Simulation summary

compound; symmetry; system; theory; remark; result
CH2OH adsorbed on a (321) molybdenum surface already carrying 1.8 acetylacetonate groups per square nanometer; -; 1.67 nm² cell, acac: acetylacetonate; optB88-vdW//rev-vdW-DF2; "the same calculation in rev-vdW-DF2 missed its lab check on clean surfaces; the layer has a lower arrangement that the search missed"; reaction energy to form it from the gases CH4, H2O and H2 0.35 eV
fully passivated Si(100)-2×1 with one NH2 on each dimer atom along one side of the row and one H on each along the other; -; band of the rock of NH2 bonded to Si (4 modes per cell) at the reacting site before the step N-H* + HfCl4 → N-HfCl3* + HCl, supercell cross-section 1.2 nm²; rev-vdW-DF2; not checked against measurements; integrated IR absorption intensity per cell, polarised along the surface normal 0.1 km/mol
zinc-blende boron phosphide; F-43m; interstitial Co, charge state +1, 2 unpaired electrons, free-carrier scattering neglected, defect concentration 1 × 10²⁰ cm⁻³; HSE06 (partly with r²SCAN force constants) + T-matrix and Boltzmann transport; "the same calculation in r2SCAN missed its lab check on dopants that give free carriers; leaves out scattering by the defect's spin or reorientation; from a small supercell, whose images affect the defect strongly"; LTC at 300 K with the defect modelled as massless and altering only the interatomic force constants 359 W/mK
amorphous GeS2; -; reaction S-S + H2 → S-H + H-S of one molecule with one S-S bond, at one 2.06 Å bond picked for a low transition state, for a low product and as typical, with the attacked S bonded to 1 S and 1 Ge, and the leaving S to 1 S and 1 Ge at an angle of 101° to the bond; r²SCAN+rVV10; "this method missed its lab check on reaction energies; a learned potential made the glass"; "ΔG of reaction at 25 °C, 1 bar per gas -0.73 eV; ΔG of reaction at 400 °C, 1 bar per gas -0.31 eV; ΔG of reaction at 900 °C, 1 bar per gas 0.25 eV"
entrance-channel complex of the gas-phase WO(CH3O)Cl3 + CH3OH → WO(CH3O)2Cl2 + HCl protolysis; -; 2S+1 = 1; PBE0-D3(BJ)//ωB97X-D3(BJ); not checked against measurements; enthalpy at 298 K with respect to the infinitely separated reactants -64.3 kJ/mol
short-circuited TiN(111)/AlN(0001)/TiN(111) capacitor with a wurtzite film and Ti-terminated electrodes; -; 8 cation planes thick, rock-salt TiN strained to fit the film, abrupt single-domain model, with 1/3 N removed for each outermost cation at its top interface, polarized away from the top interface; PBEsol on r²SCAN+rVV10 geometries; "not checked against measurements; includes any change in the interface's reconstruction"; energy change from the stoichiometric interface (relative to N2 at 0 K, uncorrected) 3.46 eV per N removed
a-InZnO (In:Zn = 5:1); -; "O atom (bonded to 4 In; 2.77 Å from the defect) at an O vacancy (charge +2; the missing O was bonded to 3 In and 1 Zn; nearest metals In at 2.2 Å, In at 2.3 Å, Zn at 2.7 Å, In at 2.7 Å and In at 3.4 Å)"; r²SCAN; "not checked against measurements; a learned potential made the glass; without the cell's charged background, about 0.2 eV higher per unit of positive charge; with the core hole its sign may differ"; "initial-state O 1s binding energy relative to the average for oxygen in the defect-free film -0.01 eV; O 1s binding energy shift without final-state effects, relative to the same atom in the absence of the defect 0.04 eV"
GeH(SiH3)2-H cluster modelling SiGe, with its Ge-H bond oxidized by H2O2 + HCl in aqueous solution; -; 1 mol dm⁻³ preassociated etchant, 3 further water molecules treated explicitly, oxidation in one elementary step; r²SCAN-D4/SMD//B3LYP-D4; this method missed its lab check; "free energy of the pre-reaction complex with respect to the isolated reactants at 25 °C 30.2 kJ/mol; ΔG‡ relative to separated reactants (Ge-O and H-O forming, Ge-H and O-O breaking, 25 °C) 75.9 kJ/mol; relative Gibbs energy of the post-reaction complex (25 °C, separated reactants as zero) -350.9 kJ/mol"
solid Ti(C12H21Si)2(NH2) (C12H21Si has SMILES Cc1c(C)c([Si](C)(C)C)[c-](C)c1C); -; molecular crystal, SG P-1, 2 f.u./primitive cell; r²SCAN-D4//rev-vdW-DF2; the same calculation in rev-vdW-DF2 missed its lab check on differences between like compounds; "sublimation energy excluding zero-point and thermal contributions 132.6 kJ/mol; estimated sublimation enthalpy ΔH_sub at 298 K (static ΔE_sub − 2RT) 127.6 kJ/mol; D4 dispersion correction to the static sublimation energy 95.6 kJ/mol"
first-order saddle point on the gas-phase protolysis pathway from Ti(CH3O)I3 + CH3OH to Ti(CH3O)2I2 + HI; -; on the singlet potential energy surface; ωB97X-D3(BJ); -; "absolute frequency of the imaginary mode 578 cm^-1; net Hirshfeld charge on the first reactant moiety -0.12 e"
TaCl5 on N(CH3)2-covered, Si-terminated TaSi2(10-12) (N(CH3)2 coverage 3.9 nm⁻²); -; cell cross-section 1.53 nm^2; optB88-vdW//rev-vdW-DF2; "the same calculation in rev-vdW-DF2 missed its lab check on clean surfaces; it binds differently on the clean surface"; adsorption energy penalty vs. the clean surface (positive = weaker binding) 0.77 eV
ZrO2(001) (monoclinic, clean surface); -; ordered monolayer of the alcohol C4H10O (R-OH → RO* + H*, R = butyl, H* on a surface anion); r²SCAN+rVV10 on rev-vdW-DF2 geometries; this kind of calculation missed its lab check; packing density with the lower energy per molecule (2.48 vs. 3.73) 2.48 molecules/nm²
borosilicate glass with four B to 15 Si (modelled as Si30B8O72); -; reaction Si-O + NH3 → Si-NH2 + H-O of one molecule with one Si-O bond, at one 1.61 Å bond picked as typical, with the attacked Si bonded to 4 O, and the leaving O to 2 Si at an angle of 144° to the bond; r²SCAN on r²SCAN+rVV10 geometries; "barely checked against measurements; the glass is a bond-switching model; probably about 0.2 eV too low, to judge by coupled cluster on molecules"; "transition state energy ETS (referenced to the free gas and pristine glass) 1.79 eV; activation energy relative to the molecule's lowest-energy state next to the bond 1.99 eV"
the gas-phase abstraction Ir(acac)(cod) + CH3 → Ir(CH3C(O)CHC(CH2)O)(cod) + CH4; -; acac: acetylacetonate, cod: 1,5-cyclooctadiene; PBE0-D3(BJ)//ωB97X-D3(BJ); the same calculation in ωB97M-V missed its lab check on transition metals' reaction enthalpies; reaction enthalpy ΔHr (298 K) -48.2 kJ/mol
tantalum nitride; Fm-3m; freestanding 1.76-nm-thick (100)-oriented thin film, number of atomic layers N = 8; PBEsol on rescaled r²SCAN geometries; -; N(EF) 0.392 states/(eV atom)
amorphous InGaZnO4 (cooled at 270 K/ps); -; "O atom (of a hydroxyl; neighbours Ga at 1.85 Å (which has 4 O), Zn at 2.00 Å (4 O); H at 0.974 Å; 0.97 Å from the defect) at interstitial H (charge +1; as a hydroxyl; nearest metals Ga at 2.4 Å, Zn at 2.5 Å, Ga at 3.2 Å, Ga at 3.3 Å and In at 3.4 Å)"; r²SCAN with half a core hole; "such values missed their lab check; a learned potential made the glass"; "O K-edge XAS onset shift vs. the same atom in the defect-free structure 2.95 eV; O K-edge absorption centroid shift relative to the same atom without the defect 1.43 eV"
vitreous GeSe; -; reaction Ge-Ge + H2S → Ge-SH + H-Ge of one molecule with one Ge-Ge bond, 3 typical bonds, averaged; PBE0-D3(BJ) on r²SCAN+rVV10 geometries; "the same calculation in r2SCAN+rVV10 missed its lab check on reaction energies; a learned potential made the glass; many such bonds gave no path; at some sites the attacked bond doesn't fully break; at some sites it includes a lasting rearrangement of the glass"; reaction energy relative to the gas-phase molecule and the pristine glass (negative = exothermic) 0.70 eV
amorphous SiO2 with 4.1 OH per nm²; -; loss peak (mostly the O-H stretch of hydrogen-bonded OH bonded to Si) in the infrared difference spectrum (after less before, reacting groups only, field normal to the surface, 20 cm-1 line width) of the step O-H* + (O)2Hf(C5H5)(NMe2)* → (O)3Hf(C5H5)* + HNMe2 (earlier: HfCp(NMe2)3 binds at O-H and loses NMe2 as HNMe2, then the grafted group loses NMe2 as HNMe2 to another O-H), 1.5 nm² cell; r²SCAN+rVV10; "not checked against measurements; one small patch, and a learned potential made the glass; the product may have lower forms"; integrated IR intensity of a single line as high as the loss peak, per cell 22 km/mol
an O vacancy with added N near the interface of monoclinic HfO2(001) on amorphous SiO2; -; 0.5 Å into the monoclinic HfO2 from interface 2; r²SCAN; "one site in one model; includes a wider rearrangement of the stack; not checked against measurements"; "N binding energy at fixed charge state q = +2 (free-atom reference, positive = bound) 1.36 eV; N binding energy at fixed charge state q = +1 (free-atom reference, positive = bound) 3.56 eV; binding energy (positive if bound) relative to a free N atom (Fermi level at the VBM of monoclinic HfO2) 1.36 eV; binding energy (positive if bound) relative to a free N atom (Fermi level at mid-gap of monoclinic HfO2) 6.38 eV"
amorphous In-Ga-Zn oxide (In:Ga:Zn = 4:2:3); -; "In atom (neighbours O at 2.11, 2.13, 2.14 and 2.22 Å; nearest metal Ga at 3.14 Å; 1.69 Å from the defect) with the most spin in its sphere at an O vacancy with one H 3.5 Å away (charge 0; as H on metal; the missing O was bonded to 1 In, 1 Ga and 2 Zn; the metals nearest to the vacant site are In at 1.7 Å, In at 2.2 Å, In at 2.3 Å, Zn at 2.9 Å and Ga at 3.4 Å)"; LAK on r²SCAN geometries; "not checked against measurements; a learned potential made the glass; the isotropic part lacks core polarization; this form is never the stable one in HSE06"; "isotropic hyperfine parameter a for In-115 2249 MHz; principal hyperfine parameter Aii of ¹¹⁵In (smallest in magnitude) 2160 MHz; principal hyperfine parameter Aii of ¹¹⁵In (second largest in magnitude) 2163 MHz; largest-magnitude eigenvalue of the In-115 hyperfine matrix 2425 MHz"
a Ga vacancy near the interface of pseudomorphic Al0.5Ga0.5N on GaN(0001); -; 3.5 Å into the Al0.5Ga0.5N from interface 2, the N face, (000-1), of GaN against Al0.5Ga0.5N, at a site bonded to 4 N; TASK; "one site in one model; the same calculation in HSE06 missed its lab check"; "spacing of the (q/q−1) and (q+1/q) charge transition levels, U_eff = ε(q/q−1) − ε(q+1/q), at q = -1 0.47 eV; spacing of the (q/q−1) and (q+1/q) charge transition levels, U_eff = ε(q/q−1) − ε(q+1/q), at q = -2 0.35 eV"
Ge(001)-2x1:Cl; -; "reaction GeH4(g) + Cl* → GeH3* + HCl(g) (exchange with a surface group; the two bonds swap partners) at a surface Sn atom next to Ge, periodic surface cell, 2.56 nm²"; transition-state theory on HSE06-D3(BJ)//r²SCAN+rVV10; not checked against measurements; "decadic logarithm of the rate per available site in 1/s, from the gas phase over the barrier, at 1 Torr and 300 °C -8.2; decadic logarithm of the rate per available site in 1/s, from the gas phase over the barrier, at 1 Torr and 400 °C -6.5; decadic logarithm of the rate per available site in 1/s, from the gas phase over the barrier, at 1 Torr and 500 °C -5.2; log k (base 10, s⁻¹) referenced to the adsorbed state, T = 300 °C -0.1; log k (base 10, s⁻¹) referenced to the adsorbed state, T = 400 °C 1.8"
an O vacancy near the interface of Al-doped HfO2/SiO2 on Si(001); -; 0.2 Å into the amorphous HfO2 from interface 3, the second interface of SiO2 with HfO2, total charge 0, reaction: the O vacancy + H2 → 2 H on its cations; HSE; "one path at one site in one model; not checked against measurements"; "relative energy of the initial state (zero: separated neutral site and H2 gas molecule) 0.03 eV; apparent reaction barrier measured from the isolated neutral site and gaseous H2 0.41 eV; energy of the final state with respect to the neutral site plus free H2 0.07 eV"
a-HfO2/a-InGa3Zn2O8 stack; -; "In atom (bonded to 7 O at 2.14 to 2.50 Å; 3.0 Å from the defect's centre; 1.7 Å into the amorphous InGa3Zn2O8 from the interface) at a Ga vacancy with added 3 H (charge 0; 2.5 Å into the amorphous InGa3Zn2O8 from the interface) in a stack"; HSE06 ΔSCF; "atoms' shifts narrowly missed their lab check; one small model of the interface"; In 3d BE shift vs. the same atom without the defect 0.09 eV